First-principles data

formula, system, method, remark, quadrupole coupling C_Q of ¹⁷O [MHz]
"a-InGaZnO4 (low density, 4.75 g/cc)", "O atom (bonded to 2 Ga and 1 Zn; 2.70 Å from the defect) at interstitial H (charge -1; as H on metal; nearest metals In at 1.7 Å, Zn at 2.8 Å, Ga at 3.6 Å and Ga at 3.8 Å)", LAK on r2SCAN geometries, such values missed their lab check; a learned potential made the glass; usually not the lowest form at this charge, 5.49